AlInO3 [P63/mmc] by PBE → theoretical smallest direct gap 2.707 eV
Al6As3P2Sb [P31m, trigonal] by LAK (remark: doubtful: it includes the strain energy of another functional's geometry) → E_form -0.55 eV per atom
CGeSi14 [P3m1, trigonal], Sn_Ge center, 1 in 4 by PBE → N(E) within ~0.4 eV of E_F 0.061 states/eV per atom
alpha-SnSe [Pnma], sheet, 3 layers by r²SCAN+rVV10 → mean nearest-neighbour distance 2.735 Å, distance between the outermost atomic planes 14.52 Å, average spacing between neighboring layers 5.776 Å
ordered Cd0.5Zn0.5S0.5Se0.5 (010) [Pmc2_1, orthorhombic], 21.1 Å film by HSE06@PBE → VBM depth below vacuum 6.26 eV
AlGaS3 (010) [Cc, monoclinic], 12.8 Å film by r²SCAN+rVV10 (remark: doubtful: it includes the strain energy of another functional's geometry) → specific surface energy 0.68 J/m^2
wurtzite AlN [P63mc], C substituting for N, 6.25% C by PBE → net μ_spin per cell 0.999 Bohr magnetons, largest on-site spin moment 0.278 Bohr magnetons
ordered ZnS0.6Te0.4 [C2, monoclinic] by Stillinger-Weber (force field) → min. optical phonon freq. at Γ (imag. as negative) 105.0 cm^-1